{"formula": "Al4CO4", "sg": "Cmc21", "case": "+2% biaxial strain in the (001) plane", "xc": "r²SCAN", "mean in-plane stress, positive in tension [GPa]": 5.036}
{"formula": "Pb5MgSe3Te3", "sg": "P3m1", "case": "-4.5% biaxial strain in the (11-20) plane, other dimensions held", "xc": "r²SCAN", "mean in-plane stress, positive in tension [GPa]": -6.364}
{"formula": "K2LiScBr6", "sg": "I4/m", "case": "+1.5% biaxial strain in the (001) plane", "xc": "GGA-PBEsol", "mean in-plane stress, positive in tension [GPa]": 0.439}
{"formula": "ordered NiGe0.5Si0.5", "sg": "P4/nmm", "case": "-1.5% biaxial strain in the (001) plane", "xc": "GGA-PBEsol", "mean in-plane stress, positive in tension [GPa]": -4.588}
{"formula": "PuNi5", "sg": "P6/mmm", "case": "+1% biaxial strain in the (0001) plane", "xc": "GGA-PBEsol", "mean in-plane stress, positive in tension [GPa]": 3.102}
{"formula": "wurtzite InN", "case": "+2.25% biaxial strain in the (0001) plane, other dimensions held", "xc": "GGA-PBEsol", "mean in-plane stress, positive in tension [GPa]": 6.507}
{"formula": "ordered Ga0.5Al0.5Bi", "sg": "Pmm2", "case": "+1.5% biaxial strain in the (001) plane", "xc": "BEEF-vdW", "mean in-plane stress, positive in tension [GPa]": 0.782}
{"formula": "Ba2ZnAl", "sg": "Imm2", "case": "-2.25% biaxial strain in the (100) plane, other dimensions held", "xc": "r²SCAN", "mean in-plane stress, positive in tension [GPa]": -1.743}
{"formula": "HgP2", "sg": "P63/mmc", "case": "+3% biaxial strain in the (0001) plane, other dimensions held", "xc": "r²SCAN+D3(BJ)", "mean in-plane stress, positive in tension [GPa]": 3.799}
{"formula": "CoPd2Zn", "sg": "P4mm", "case": "+1.5% biaxial strain in the (001) plane", "xc": "r²SCAN", "mean in-plane stress, positive in tension [GPa]": 1.606}
{"formula": "Ni2Cu", "sg": "P-3m1", "case": "+1.5% biaxial strain in the (0001) plane", "xc": "DFT-LDA", "mean in-plane stress, positive in tension [GPa]": 6.386}
{"formula": "In2Al5Sb6As", "sg": "R3m", "case": "-4.5% biaxial strain in the (0001) plane, other dimensions held", "xc": "GGA-PBEsol", "mean in-plane stress, positive in tension [GPa]": -6.850}
{"formula": "IrMn", "sg": "P4/mmm", "case": "+1.5% biaxial strain in the (001) plane", "xc": "DFT-LDA", "mean in-plane stress, positive in tension [GPa]": 7.202}
{"formula": "Ti3VO8", "sg": "C222", "case": "-1.5% biaxial strain in the (100) plane", "xc": "r²SCAN", "mean in-plane stress, positive in tension [GPa]": -3.531}
{"formula": "Cu3ZnAl2", "sg": "Imma", "case": "-3.6% biaxial strain in the (001) plane", "xc": "r²SCAN", "mean in-plane stress, positive in tension [GPa]": -12.11}
{"formula": "Mg4SiGeO8", "sg": "F-43m", "case": "+1.5% biaxial strain in the (001) plane, other dimensions held", "xc": "GGA-PBEsol", "mean in-plane stress, positive in tension [GPa]": 5.748}
{"formula": "Fe2Co", "sg": "P-3m1", "case": "+2.4% biaxial strain in the (0001) plane, other dimensions held", "xc": "r²SCAN", "mean in-plane stress, positive in tension [GPa]": 10.14}
{"formula": "YbCo2Ga2", "sg": "I4/mmm", "case": "-3% biaxial strain in the (001) plane", "xc": "r²SCAN", "remark": "doubtful", "mean in-plane stress, positive in tension [GPa]": -3.412}
{"formula": "AgCu2In5", "sg": "Cm", "case": "-2.4% biaxial strain in the (001) plane", "xc": "HSE", "mean in-plane stress, positive in tension [GPa]": -1.930}
{"formula": "Cu3Ag3In2", "sg": "R-3m", "case": "+1.5% biaxial strain in the (10-10) plane", "xc": "r²SCAN", "mean in-plane stress, positive in tension [GPa]": 0.737}
{"formula": "FePt3", "sg": "I4/mmm", "case": "+1.5% biaxial strain in the (001) plane", "xc": "GGA-PBEsol", "mean in-plane stress, positive in tension [GPa]": 4.074}
{"formula": "Ca3Au2AgTl3", "sg": "P-62m", "case": "+3% biaxial strain in the (0001) plane, other dimensions held", "xc": "r²SCAN", "mean in-plane stress, positive in tension [GPa]": 3.382}
{"formula": "Sn3Pb3STe5", "sg": "Cm", "case": "-2.4% biaxial strain in the (001) plane, other dimensions held", "xc": "GGA-PBEsol", "mean in-plane stress, positive in tension [GPa]": -3.381}
{"formula": "Sb2InSn", "sg": "P4/mmm", "case": "-3% biaxial strain in the (001) plane, other dimensions held", "xc": "HSE", "mean in-plane stress, positive in tension [GPa]": -6.058}
{"formula": "AgAu2Pb", "sg": "Cmc21", "case": "-1.5% biaxial strain in the (100) plane", "xc": "GGA-PBEsol", "mean in-plane stress, positive in tension [GPa]": -0.153}
{"formula": "Ne", "sg": "Im-3m", "case": "+3% biaxial strain in the (001) plane, other dimensions held", "xc": "r²SCAN+D3(BJ)", "mean in-plane stress, positive in tension [GPa]": 0.182}
{"formula": "Ta2Co2Al", "sg": "P4/mbm", "case": "+1.5% biaxial strain in the (001) plane", "xc": "GGA-PBEsol", "mean in-plane stress, positive in tension [GPa]": 3.652}
{"formula": "BaCa3Ge4O12", "sg": "Pm", "case": "-3.6% biaxial strain in the (100) plane, other dimensions held", "xc": "GGA-PBEsol", "mean in-plane stress, positive in tension [GPa]": -18.04}
{"formula": "In2Ga2SeTe3", "sg": "R3m", "case": "-1.2% biaxial strain in the (0001) plane", "xc": "GGA-PBEsol", "mean in-plane stress, positive in tension [GPa]": -0.840}
{"formula": "SrCaPt4Sb4", "sg": "P4mm", "case": "+4.5% biaxial strain in the (001) plane, other dimensions held", "xc": "GGA-PBEsol", "mean in-plane stress, positive in tension [GPa]": 7.294}
{"formula": "LaSmRh4Si4", "sg": "Cmmm", "case": "+1% biaxial strain in the (010) plane", "xc": "CHGNet 0.3.0 (machine-learned potential)", "mean in-plane stress, positive in tension [GPa]": 1.191}
{"formula": "In4GaAsSb4", "sg": "Imm2", "case": "+0.8% biaxial strain in the (001) plane", "xc": "GGA-PBEsol", "mean in-plane stress, positive in tension [GPa]": 0.467}